Computed values

yttrium and molybdenum co-doped HfO2, monoclinic P21/c polymorph, 12.5% and 6.25% of cation sites respectively, no applied stress, one SQS realization with cell contents Hf26Y4Mo2O64; HSE (remark: not checked against measurements); ε∞ (mean) 4.37